formula	space group	case	functional	remark	result
Pt2Co	No. 139	-	vdW-DF-cx	doubtful: it includes the strain energy of another functional's geometry	formation energy -0.09 eV per atom
Hg2Cd8TeS3Se6	No. 6	-	Stillinger-Weber (force field)	-	shear modulus (Hill average) 29.06 GPa; Young's modulus (Hill average) 73.91 GPa; highest zone-centre vibration of the computed cell 357.4 cm⁻¹; energy of mixing from Cd4HgS2Se3 and Cd4HgTe2Se3 in the R3m structure 4.165 meV/atom; Poisson's ratio (Hill average) 0.272; longitudinal speed of sound in a polycrystal 3.917 km/s
Mg3Si2	No. 127	V(Mg)× center (4-fold site), 40-atom cell, Si-rich	r2SCAN+SOC	doubtful: it includes the strain energy of another functional's geometry	formation energy 1.13 eV
ordered In0.75Ga0.25Sb	No. 8	Sn(Sb) center (site 6 of 8), 1 in 24	HSE06	-	computed gap between filled and empty levels 0.000 eV
Al3Ta2	No. 43	-	HSE06	-	computed band gap 0.00 eV
Fe2SrNAs	No. 63	(100) surface, 7.7 Å film	HSE06	-	magnetic moment 1.20 μB per atom
Zn2Pt7Sr3	No. 12	-	SOGGA	-	density of states within about 0.4 eV of the Fermi level 0.470 states/eV per atom
GaAgSr2	No. 38	Ba(Sr) center (next to 4 Ag and 3 Ga), 1 in 12	r²SCAN	-	lattice constant a 4.753 Å; lattice constant b 4.629 Å; lattice constant c 11.59 Å; mean distance from the doped site to its 7 nearest neighbours 3.476 Å; change in volume per atom 1.184 %
Bi2Sr3S4Te2	No. 166	K(Sr) center (site 2 of 2), 1 in 9	HSE06+D3(BJ)	-	computed widest gap near the Fermi level 1.376 eV; computed gap between filled and empty levels 0.000 eV
In2Al2Mo2Sc	No. 44	-	WC	doubtful: it includes the strain energy of another functional's geometry	energy of mixing from ScMo2Al4 and ScMo2In4 in the I4/mmm structure 35.60 meV/atom
ZnCu2GeS2Te2	No. 42	Zn(Ge)× center, 32-atom cell	HSE06	-	density of states within about 0.4 eV of the Fermi level 0.202 states/eV per atom
MgCu2O3	Pmmn	Ir substituting for Mg, 1 in 8	r²SCAN	-	spin polarisation near the Fermi level -7.47 %
Zn5CdSSe5	No. 8	V(Zn)× center (site 2 of 5), 36-atom cell	r²SCAN	doubtful: the moment doesn't fit the electron count, so bands are partly filled on this k-mesh	net spin moment of the cell 0.987 μB; largest spin moment on one atom 0.165 μB
gold oxychloride	No. 148	P(O) center, 1 in 12	N12	doubtful: it includes the strain energy of another functional's geometry	substitution energy 0.74 eV
Rh3W	No. 221	-	PET-OMAD-S (machine-learned potential)	-	longitudinal speed of sound in a polycrystal 5.904 km/s; transverse speed of sound in a polycrystal 3.338 km/s; elastic Debye temperature 460.0 K
Sn4CaSr3O12	No. 6	V(O)× center (site 3 of 8), 40-atom cell, from the pure elements	r2SCAN+D3(BJ)	-	formation energy 4.81 eV